Task: estimate the r²SCAN molecular dynamics result for the recoil ejection of N from the surface of bare θ-TaN(0001), ending in Ta (kick along the outward normal to the N atom, which has 6 N-Ta bonds to the surface and lies 1.47 Å below the highest atom, 0.89 nm² cell at 0 K, one trajectory after a recoil of 11.13 eV).
Answer: attractive force drawing N back to the surface after 4.48 fs 7.18 eV/Å, attractive force drawing N back to the surface after 9.9 fs 6.23 eV/Å, attractive force drawing N back to the surface after 15.7 fs -3.18 eV/Å, attractive force drawing N back to the surface after 21.99 fs -4.85 eV/Å, attractive force drawing N back to the surface after 26.33 fs 1.17 eV/Å and attractive force drawing N back to the surface after 31.66 fs 5.32 eV/Å